Calculated properties

* a-InGaZnO (In:Ga:Zn = 2:1:3), O atom (bonded to 1 In and 2 Zn at 1.85 to 2.06 Å), defect-free, quenched sample 6: r2SCAN with semicore states (remark: such values missed their lab check; a learned potential made the glass) electric quadrupole coupling constant C_Q of the O-17 nucleus 5.09 MHz
* a-InGaZnO (In:Ga:Zn = 2:3:1), O atom (bonded to 1 In and 2 Ga; 2.77 Å from the defect) at an O vacancy with one H 2.9 Å away (charge -1; as H on metal; the missing O was bonded to 1 In and 2 Ga; the metals nearest to the vacant site are Ga at 1.4 Å, Ga at 1.6 Å, In at 2.2 Å, Ga at 2.8 Å and Ga at 3.5 Å): DFT-r2SCAN (remark: such values missed their lab check; a learned potential made the glass; metals trap two of the electrons, and in HSE06 such forms are almost never as stable as charge +1) electric quadrupole coupling constant C_Q of the O-17 nucleus 4.89 MHz, electric-field-gradient (EFG) asymmetry η 0.53
* amorphous-phase Ga₂O₃, O atom (bonded to 4 Ga; to 3 Ga without the defect; 2.88 Å from the defect) at an O vacancy holding two H (charge +2; as one H on metal and a hydroxyl; the missing O was bonded to 3 Ga; nearest metals Ga at 1.8 Å, Ga at 1.8 Å, Ga at 2.3 Å, Ga at 2.9 Å and Ga at 3.3 Å): LAK on r2SCAN geometries (remark: such values missed their lab check; a learned potential made the glass) electric quadrupole coupling constant C_Q of the O-17 nucleus -3.16 MHz
* amorphous In-Ga oxide (In:Ga = 3:1), O atom (bonded to 2 In and 1 Ga; 3.39 Å from the defect) at interstitial H (charge -1; as H on metal; nearest metals Ga at 1.6 Å, Ga at 2.9 Å, In at 2.9 Å, In at 3.0 Å and Ga at 3.2 Å): HSE06 on r2SCAN geometries (remark: such values missed their lab check; a learned potential made the glass; usually not the lowest form at this charge) electric quadrupole coupling constant C_Q of the O-17 nucleus 4.31 MHz
* amorphous indium gallium oxide with an atomic In:Ga ratio of 2:1, O atom (bonded to 2 In and 1 Ga; 2.71 Å from the defect) at interstitial H (charge -1; as H on metal; nearest metals In at 1.8 Å, In at 2.0 Å, Ga at 2.4 Å, Ga at 3.3 Å and Ga at 3.6 Å): LAK on r2SCAN geometries (remark: such values missed their lab check; a learned potential made the glass; usually not the lowest form at this charge) electric quadrupole coupling constant C_Q of the O-17 nucleus 4.61 MHz
* amorphous indium zinc oxide with an atomic In:Zn ratio of 1:2, O atom (of a hydroxyl; neighbours Zn at 2.07 Å (which has 4 O), In at 2.17 Å (5 O), Zn at 2.21 Å (4 O); H at 0.974 Å; 0.97 Å from the defect) at an O vacancy holding two H (charge +2; as one H on metal and a hydroxyl; the missing O was bonded to 2 In and 2 Zn; nearest metals In at 2.1 Å, Zn at 2.1 Å, Zn at 2.4 Å, In at 2.8 Å and Zn at 3.0 Å): HSE06 on r2SCAN geometries (remark: such values missed their lab check; a learned potential made the glass) electric quadrupole coupling constant C_Q of the O-17 nucleus -6.20 MHz, electric-field-gradient (EFG) asymmetry η 0.15
* amorphous indium zinc oxide with an atomic In:Zn ratio of 1:5, O atom (bonded to 4 Zn; 3.53 Å from the defect) at an O vacancy (charge +2; the missing O was bonded to 4 Zn; nearest metals Zn at 1.9 Å, Zn at 2.2 Å, Zn at 2.5 Å, Zn at 2.5 Å and Zn at 3.3 Å): HSE06 on r2SCAN geometries (remark: such values missed their lab check; a learned potential made the glass) electric quadrupole coupling constant C_Q of the O-17 nucleus -2.00 MHz
* amorphous Ga-Zn oxide (Ga:Zn = 1:1), O atom (bonded to 2 Ga and 1 Zn; 3.21 Å from the defect) at interstitial H (charge -1; as H on metal; nearest metals Zn at 1.6 Å, Zn at 1.8 Å, Ga at 2.9 Å, Zn at 3.2 Å and Zn at 3.3 Å): LAK on r2SCAN geometries (remark: such values missed their lab check; a learned potential made the glass; usually not the lowest form at this charge) electric quadrupole coupling constant C_Q of the O-17 nucleus 5.06 MHz
* amorphous indium zinc oxide with an atomic In:Zn ratio of 2:1, O atom (bonded to 1 In and 3 Zn; 2.71 Å from the defect) at an O vacancy holding two H (charge 0; as two H on metals; the missing O was bonded to 1 In and 2 Zn; nearest metals Zn at 2.0 Å, In at 2.1 Å, Zn at 2.3 Å, In at 3.4 Å and In at 3.4 Å): HSE06 on r2SCAN geometries (remark: such values missed their lab check; a learned potential made the glass) electric quadrupole coupling constant C_Q of the O-17 nucleus -1.39 MHz
* amorphous gallium zinc oxide with an atomic Ga:Zn ratio of 5:1, O atom (bonded to 3 Ga; 3.63 Å from the defect) at an O vacancy holding one H (charge +1; as H on metal; the missing O was bonded to 3 Ga; nearest metals Ga at 1.8 Å, Ga at 2.1 Å, Ga at 2.9 Å, Ga at 3.1 Å and Ga at 3.7 Å): LAK on r2SCAN geometries (remark: such values missed their lab check; a learned potential made the glass; includes a lasting rearrangement of the glass) electric quadrupole coupling constant C_Q of the O-17 nucleus 4.67 MHz
* amorphous indium gallium oxide with an atomic In:Ga ratio of 1:5, O atom (bonded to 3 Ga; to 1 In and 2 Ga without the defect; 3.33 Å from the defect) at an O vacancy (charge +2; the missing O was bonded to 1 In and 2 Ga; nearest metals Ga at 2.1 Å, Ga at 2.3 Å, In at 2.4 Å, Ga at 3.1 Å and Ga at 3.2 Å): DFT-r2SCAN (remark: such values missed their lab check; a learned potential made the glass; includes a lasting rearrangement of the glass) electric quadrupole coupling constant C_Q of the O-17 nucleus 4.09 MHz, electric-field-gradient (EFG) asymmetry η 0.57
* InGaZnO₄ quenched into the amorphous state at 3 K ps⁻¹, O atom (bonded to 2 In and 1 Zn; 3.84 Å from the defect) at an O vacancy holding one H (charge -1; as H on metal; the missing O was bonded to 3 Ga; nearest metals Ga at 1.7 Å, Ga at 2.0 Å, Ga at 2.2 Å, Ga at 3.0 Å and Zn at 3.3 Å): HSE06 on r2SCAN geometries (remark: such values missed their lab check; a learned potential made the glass; metals trap two of the electrons, and in HSE06 such forms are almost never as stable as charge +1) electric quadrupole coupling constant C_Q of the O-17 nucleus 6.26 MHz
* a-InGaZnO (In:Ga:Zn = 3:2:1), O atom (bonded to 2 In, 1 Ga and 1 Zn; 3.26 Å from the defect) at an O vacancy (charge +2; the missing O was bonded to 1 In, 1 Ga and 1 Zn; nearest metals In at 2.2 Å, Ga at 2.5 Å, Zn at 2.7 Å, Zn at 2.7 Å and In at 3.5 Å): LAK on r2SCAN geometries (remark: such values missed their lab check; a learned potential made the glass) electric quadrupole coupling constant C_Q of the O-17 nucleus -2.13 MHz
* amorphous-phase In₂O₃, O atom (bonded to 4 In; 2.93 Å from the defect) at an O vacancy with one H 2.6 Å away (charge -1; as H on metal; the missing O was bonded to 4 In; the metals nearest to the vacant site are In at 1.8 Å, In at 2.1 Å, In at 2.3 Å, In at 3.0 Å and In at 3.9 Å): LAK on r2SCAN geometries (remark: such values missed their lab check; a learned potential made the glass; it may ionize in a larger cell; metals trap two of the electrons, and in HSE06 such forms are almost never as stable as charge +1) electric quadrupole coupling constant C_Q of the O-17 nucleus 2.93 MHz
* a-InGaZnO (In:Ga:Zn = 1:2:1), O atom (bonded to 1 In, 1 Ga and 2 Zn at 1.92 to 2.19 Å), defect-free, quenched sample 5: LAK on r2SCAN geometries (remark: such values missed their lab check; a learned potential made the glass) electric quadrupole coupling constant C_Q of the O-17 nucleus 1.27 MHz
* a-InGaZnO (In:Ga:Zn = 3:1:1), O atom (bonded to 1 In and 3 Ga; 3.47 Å from the defect) at interstitial H (charge +1; as a hydroxyl; nearest metals Ga at 2.4 Å, In at 2.6 Å, In at 2.7 Å, Zn at 2.8 Å and In at 3.0 Å): DFT-r2SCAN (remark: such values missed their lab check; a learned potential made the glass) electric quadrupole coupling constant C_Q of the O-17 nucleus -2.85 MHz, electric-field-gradient (EFG) asymmetry η 0.67